Computed values

crystal; space group; system; theory; remark; result
Hf3Ta2S3Se7; P3m1; -; TASK; -; density of states within about 0.4 eV of the Fermi energy 0.274 states/eV per atom
Ca2SiTe3Se; Amm2; -; mBEEF; -; cell volume per atom 33 Å^3/atom
TiNi3Ge2; P63/mmc; Ta substituting for Ti, 1 in 6; r2SCAN; -; "cell length a 4.005 Å; c lattice constant 10.89 Å; average bond length at the dopant site (14 nearest neighbors) 2.745 Å; atomic volume change ΔΩ/Ω0 0.319 %"
NaTl2CrCl6; P-3m1; (11-20) surface, 6.9 Å film; HISS; -; highest spin moment of any atom 2.882 μ_B
Y3Rh3In2; P63/mcm; Sn replacing In (Sn(In)), on 1 of 8 sublattice sites; r2SCAN; -; "cell length a 8.154 Å; c lattice constant 5.892 Å; average bond length at the dopant site (8 nearest neighbors) 2.902 Å; atomic volume change ΔΩ/Ω0 -0.022 %"
Mg6CuZn; I4/mmm; -; PET-MAD-S 1.6 (machine-learned potential); -; min. optical phonon freq. at Γ (imag. as negative) 37.63 1/cm
MgZn2P2; -; (11-20) film, about 8 Å thick (on the ordered crystal's own axes); HSE06; -; computed bandgap 1.7 eV
paramontroseite VO2; Pnma; Fe substituting for V, 1 in 8; WC; -; "density of states within about 0.4 eV of the Fermi energy 0.605 states/eV per atom; spin polarization near the Fermi level 34.90 %; total magnetic moment per cell 9.248 μ_B; highest spin moment of any atom 3.374 μ_B"
Y5RhAu4; P4/mmm; -; PBEsol; without LO-TO splitting; top zone-centre optical mode 194 1/cm
Ca4N2BrI; R-3m; O substituting for Br, 1 in 4; r2SCAN; -; "cell length a 3.752 Å; c lattice constant 41.25 Å; average bond length at the dopant site (6 nearest neighbors) 2.761 Å; atomic volume change ΔΩ/Ω0 -2.551 %"
vacancy-ordered double perovskite rubidium hexachlorohafnate(111) surface; -; 5.8 Å thin film; PBEsol; -; computed bandgap 4.2 eV
In4Sn; C2/m; Pb replacing Sn (Pb(Sn)), on 1 of 6 sublattice sites; PBEsol; -; density of states within about 0.4 eV of the Fermi energy 0.475 states/eV per atom